DFT results

Calculations on RbCrTiV₂O₈ (Cm, no. 8) (double counting: following, kelvin: 600) with r2SCAN+DMFT at 600 K yield a magnetic ions' share of the states at the poorer edge of the gap by DMFT, taken as 0 if there is no gap or a wide band sets it of 84 %.
Calculations on LaIr₃B₂ (P6/mmm, no. 191) (double counting: fixed, kelvin: 600) with r2SCAN+DMFT at 600 K with a fixed double counting yield a magnetic ions' share of the states at the poorer edge of the gap by DMFT, taken as 0 if there is no gap or a wide band sets it of 0.00 %.
Calculations on scheelite-type RbOsO₄ (double counting: following, kelvin: 600) with r2SCAN+DMFT at 600 K yield a magnetic ions' share of the states at the poorer edge of the gap by DMFT, taken as 0 if there is no gap or a wide band sets it of 0.00 %.
Calculations on CaV₂O₄ (P2₁/c, no. 14) (double counting: following, bands: pbesol, kelvin: 600) with PBEsol+DMFT at 600 K yield a magnetic ions' share of the states at the poorer edge of the gap by DMFT, taken as 0 if there is no gap or a wide band sets it of 88 %.
Calculations on MoBO3 (R-3c) (double counting: following, kelvin: 600) with r2SCAN+DMFT at 600 K yield a magnetic ions' share of the states at the poorer edge of the gap by DMFT, taken as 0 if there is no gap or a wide band sets it of 86 %.
Calculations on ErScZr₂Ru₄ (P4/mmm, no. 123) (double counting: fixed, kelvin: 600) with r2SCAN+DMFT at 600 K with a fixed double counting (remark: 4f levels left out) yield a magnetic ions' share of the states at the poorer edge of the gap by DMFT, taken as 0 if there is no gap or a wide band sets it of 0.00 %.